Crystal	Space group	System	Method	Remark	Result
InGaZnO4 (amorphous)	-	In atom (bonded to 6 O; 2.97 Å from the defect) at interstitial H (charge -1; as a hydroxyl; nearest metals Zn at 2.5 Å, Ga at 2.6 Å, Ga at 2.6 Å, Zn at 2.7 Å and In at 3.0 Å)	r2SCAN	not checked against measurements; a learned potential made the glass; it may ionize in a larger cell; metals trap two of the electrons, and in HSE06 such forms are almost never as stable as charge +1; includes a lasting rearrangement of the glass; without the cell's charged background, about 0.2 eV higher per unit of positive charge; with the core hole its sign may differ	initial-state chemical shift of the In 1s binding energy from its mean in the defect-free film -0.06 eV; defect-induced initial-state shift in the In 1s binding energy of the same atom 0.24 eV
clean CoSi2(111) surface with Si–Co–Si trilayer termination	-	surface Co atom (bonded to 7 Si, and to Si of the adsorbate; 0.4 Å below the adsorbate-free surface's top heavy atom) beside reacted SiF4 (split into F3Si (on Co) and F (on Si)), coverage 0.91 per nm²	r2SCAN+rVV10	other products may be lower	minimum Co–Si bond length 2.25 Å; longest Co-Si bond distance 2.46 Å; r(Co_surf–Si_ads) 2.29 Å
aqueous [RuF4(OH)(H2O)]²⁻ ion	-	octahedral, doublet	B3LYP-D4/C-PCM with no outer waters	-	minimum bond length r_min(Ru–F) 2.013 Å; largest ruthenium–fluorine bond distance 2.045 Å; Ru–O distance to the hydroxido ligand 1.982 Å; length of the Ru–O(aqua) bond 2.155 Å
wurtzite-type GaN with gadolinium substituted on 8.33% of the cation sites	-	(0001) film at -1% biaxial strain, one quasi-random Ga44Gd4N48 cell, uniform polarization reversal through the layered hexagonal structure	r2SCAN	not checked against measurements	ferroelectric switching barrier 542.6 meV per formula unit; ΔE between final and initial polarization states, E_final − E_initial, with dopants kept on their original sites 0.5 meV per formula unit
an isolated pair of neutral Li and In atoms	-	lowest electronic state found, relative to the separate atoms	scalar-relativistic CCSD(T)	not checked against measurements	V(r = 1.4 Å) 7.396 eV; V(r = 1.5 Å) 5.214 eV; V(r = 1.6 Å) 3.653 eV; V(r = 1.8 Å) 1.714 eV; V(r = 2 Å) 0.615 eV; V(r = 2.2 Å) -0.126 eV
antipolar orthorhombic (Pbca) HfO2 with Y on 6.25% of the cation sites and Ta on 6.25% of the cation sites	-	stress-free, one quasi-random Hf28Y2Ta2O64 cell	r2SCAN+rVV10	not checked against measurements	energy relative to the polar orthorhombic Pca2_1 phase -19.2 meV per formula unit
wurtzite AlN with 8.33% Li and 8.33% Ta on the cation sublattice	-	stress-free, one quasi-random Al40Li4Ta4N48 cell	r2SCAN	-	open-circuit longitudinal sound velocity along the c axis 8.39 km s⁻¹
Si	Fd-3m	Ti on Si's site at the extrinsic stacking fault on (111), charge 0, relative to its site in the bulk	HSE06 on r2SCAN geometries (VASP)	not checked against measurements	site energy at 1.2 Å from the fault center (cubic stacking) -0.029 eV; site energy at 2.0 Å from the fault center (hexagonal stacking) -0.015 eV; site energy at 5.1 Å from the fault center (cubic stacking) -0.033 eV